First-principles data

When a (10-10)-oriented surface of Sc2SiSe (#166) (10.9-Å-thick slab) is calculated with HSE12s (remark: doubtful: it includes the strain energy of another functional's geometry), the surface energy σ is 1.7 J/m^2.

We ran r2SCAN on a (11-20)-oriented surface of NiAs-type NbS (4.9-Å-thick slab) and found that its surface energy σ is 1.1 J/m^2.

We ran PBEsol on a (11-20)-oriented surface of InAl3PAs3 (#160) (6.1-Å-thick slab) and found that its surface energy σ is 0.8 J/m^2.

When a (001)-oriented surface of LaPdGe2 (#63) (8.8-Å-thick slab) is calculated with PBEsol, the surface energy σ is 1.1 J/m^2.

We ran PBEsol on the (100) surface of Ag4Cu (Cmcm) (4.0 Å film) and found that its surface energy σ is 1.2 J/m^2.

When the (11-20) surface of CoNiCu6 (P3m1) (6.2 Å film) is calculated with PBEsol, the surface energy σ is 2.1 J/m^2.

We ran PBEsol on a (11-20)-oriented surface of Cd3ZnS3Te (#156) (8.3-Å-thick slab) and found that its surface energy σ is 0.2 J/m^2.

We ran HSE06 on the (11-20) surface of BaRhAg2In4 (R-3m) (11.5 Å film) (remark: doubtful: it includes the strain energy of another functional's geometry) and found that its surface energy σ is 0.6 J/m^2.

When the (100) surface of Hf2NiSi2 (P4/mbm) (12.3 Å film) is calculated with HISS (remark: doubtful: it includes the strain energy of another functional's geometry), the surface energy σ is 2.3 J/m^2.

When the (110) surface of Ti8N3O2 (C2/m) (10.1 Å film) is calculated with MACE-MPA-0 (machine-learned potential), the surface energy σ is 1.9 J/m^2.

We ran HSE06 on a (110)-oriented surface of AcOH (#216) (8.3-Å-thick slab) and found that its surface energy σ is 0.7 J/m^2.

When a (010)-oriented surface of Cd4ZnSeTe4 (#8) (4.5-Å-thick slab) is calculated with MS0 (remark: doubtful: it includes the strain energy of another functional's geometry), the surface energy σ is 0.2 J/m^2.

When a (311)-oriented surface of L12 AuCu3 (#221) (6.7-Å-thick slab) is calculated with WC (remark: doubtful: it includes the strain energy of another functional's geometry), the surface energy σ is 1.6 J/m^2.

When a (110)-oriented surface of MoMnAs (#216) (11.9-Å-thick slab) is calculated with PBEsol (remark: doubtful), the surface energy σ is 2.4 J/m^2.

We ran r2SCAN on a (11-20)-oriented surface of 2H-Au (5.7-Å-thick slab) (remark: doubtful) and found that its surface energy σ is 1.0 J/m^2. When Au (Fm-3m) is measured, the mean surface energy is 1.4 J/m² (solid-vapor).

When a (001)-oriented surface of PuPt (#63) (4.2-Å-thick slab) is calculated with LDA (remark: doubtful: it includes the strain energy of another functional's geometry), the surface energy σ is 1.6 J/m^2.